formula, space group, theory, remark, polycrystalline transverse sound velocity [km/s], θ_D from elastic constants [K]
AgNiPt8, "P2/m, monoclinic", DFT (r2SCAN), doubtful, 1.895, 257.4
PdCu2Cr, "P4/mmm, tetragonal", hybrid DFT (HSE06), -, 2.372, 330.1
wurtzite magnesium telluride, -, DFT (r2SCAN), -, 1.897, 196.3
Bi2SrBa3O, "Immm, orthorhombic", DFT (PBEsol), -, 1.861, 188.9